Calculations on AgTaO3 [Pm-3m] with B3LYP yield a calculated E_gap of 3.7 eV. With HSEsol, we obtain for TaFeTe2 [P3m1] (spins parallel) a calculated E_gap of 0.0 eV. With r2SCAN meta-GGA, we obtain for tetragonal In2Ba3Se6 [I4/mmm] a calculated E_gap of 0.0 eV. With HSE06 hybrid DFT, we obtain for monoclinic ZrMgK2Se3S [Pm] a calculated E_gap of 1.8 eV. With DFT (PBEsol), we obtain for K2TiBr4I2 [C2/m] (at 3 GPa) a calculated E_gap of 1.0 eV. Calculations on rhombohedral CrBiO3 [R3c] with vdW-DF-C09 (remark: not the ground state) yield a calculated E_gap of 0.7 eV. Experimentally, CrBiO3 (C2/c) has a band gap of 2.7 eV (approximate value). With HSE06+D3, we obtain for triclinic As2S3 [P-1] (+2% biaxial strain in the (001) plane, other dimensions held) a calculated E_gap of 2.8 eV. In the lab, unstrained As2S3 (amorphous) shows an optical gap of 2.35 eV. With DFT (PBEsol), we obtain for cubic BeSe2 [Pa-3] (at 2 GPa) a calculated E_gap of 0.5 eV.